Simulation summary

| crystal | space group | method | result |
|---|---|---|---|
| RhPt5In2 | Pbam | r²SCAN | average Bader charge of Rh -0.09 e; average Bader charge of Pt -0.42 e; average Bader charge of In 1.10 e |
| Sr5Al5Si | P-6m2 | r²SCAN | average Bader charge of Sr 1.24 e; average Bader charge of Al -0.77 e; average Bader charge of Si -2.36 e |
| K4PbNp3O12 | Im-3m | r²SCAN+U | average Bader charge of K 0.87 e; average Bader charge of Pb 1.51 e; average Bader charge of Np 2.82 e; average Bader charge of O -1.12 e |
| La3Au2Zn9 | Immm | r²SCAN | average Bader charge of La 1.42 e; average Bader charge of Au -1.03 e; average Bader charge of Zn -0.24 e |
| Ti3NbC2 | R-3m | r²SCAN | average Bader charge of Ti 1.21 e; average Bader charge of Nb 0.61 e; average Bader charge of C -2.13 e |
| C7H17Cl2F3N2O4Pt | P-1 | r²SCAN+rVV10 | average Bader charge of N -1.03 e; average Bader charge of H 0.19 e; average Bader charge of Pt 1.34 e; average Bader charge of C 0.75 e; average Bader charge of O -1.17 e; average Bader charge of Cl -0.49 e |
| NiIrPt6 | I4/mmm | r²SCAN | average Bader charge of Ni 0.56 e; average Bader charge of Ir 0.05 e; average Bader charge of Pt -0.10 e |
| Mn4Au2CN | P-3m1 | r²SCAN | average Bader charge of Mn 1.12 e; average Bader charge of Au -0.68 e; average Bader charge of C -1.49 e; average Bader charge of N -1.62 e |
| Sc6Mg5Al | Cmmm | r²SCAN | average Bader charge of Sc 1.03 e; average Bader charge of Mg -0.52 e; average Bader charge of Al -3.17 e |
| Na5AgF6 | C2/m | r²SCAN | average Bader charge of Na 0.89 e; average Bader charge of Ag 0.70 e; average Bader charge of F -0.86 e |
| Rb2CuI2Cl2 | Cmce | r²SCAN+U+rVV10 | average Bader charge of Rb 0.84 e; average Bader charge of Cu 0.81 e; average Bader charge of I -0.57 e; average Bader charge of Cl -0.68 e |
| Rb2CdSbH | P21/m | r²SCAN+rVV10 | average Bader charge of Rb 0.75 e; average Bader charge of Cd 0.20 e; average Bader charge of Sb -1.16 e; average Bader charge of H -0.54 e |
| CrGeTe3 | R-3 | r²SCAN+rVV10 | average Bader charge of Cr 1.01 e; average Bader charge of Ge 0.30 e; average Bader charge of Te -0.44 e |
| YHfCo2 | P4/mmm | r²SCAN | average Bader charge of Y 1.44 e; average Bader charge of Hf 1.36 e; average Bader charge of Co -1.40 e |
| RbK2UTe4 | P2/m | r²SCAN+rVV10 | average Bader charge of Rb 0.75 e; average Bader charge of K 0.80 e; average Bader charge of U 1.79 e; average Bader charge of Te -1.04 e |
| Hf8Pd3In | P4/mmm | r²SCAN | average Bader charge of Hf 0.76 e; average Bader charge of Pd -1.52 e; average Bader charge of In -0.97 e |